Simulation summary

When a freestanding 0.48-nm-diameter nanowire oriented along the [10-10] direction of Re (space group P63/mmc) (6 atoms per repeat, 300 K, current along the wire) is calculated with RPBE on rescaled r2SCAN geometries (remark: not checked against measurements; functionals differ widely on its moments), the ballistic conductance for a Fermi level shift of -0.2 eV is 2.18 G₀, the ballistic conductance for a Fermi level shift of -0.1 eV is 2.01 G₀, the ballistic conductance for a Fermi level shift of +0.1 eV is 1.03 G₀ and the ballistic conductance for a Fermi level shift of +0.2 eV is 1.00 G₀.

When interstitial Ga in W2C (space group P-31m) is calculated with optB86b-vdW on r2SCAN geometries (remark: not checked against measurements), the heat of solution of Ga from bulk gallium is 4.48 eV.

When a Ge-for-Ga substitution next to a F-for-N substitution in GaN (net spin 0 μB at charge +3 and 1 μB at charge +2) is calculated with HISS + one-dimensional multiphonon theory with HSE06 coupling (remark: one charge is never the lowest (negative U); the pair isn't bound at some charges; one vibration describes it poorly; the carrier changes its orbital on the way; from an extrapolated curve; near or past the s-wave limit, so it only shows fast capture; such values missed their lab check badly, and real capture can be far faster), the σ_n (direct multiphonon, 300 K, q = +3) is 4.2e-12 cm².

When the first intermediate on the reaction path for Ta–O cleavage by HF2⁻(aq) in Ta2O5 modeled as the TaO(OH)2-OTaO(OH)2 cluster (1 further explicit water, etchant at 1 mol/L, a path on which the metal first binds the new group; at this point: with the bond whole and a new group other than water on the metal) is calculated with ωB97M-V/SMD//B3LYP-D4, the Wiberg bond order between the central Ta and the leaving O is 0.98, the IAO atomic charge at the Ta centre is 2.08 e, the q_IAO(leaving O) is -0.82 e and the Ta–F Wiberg index for the newly created bond is 0.62.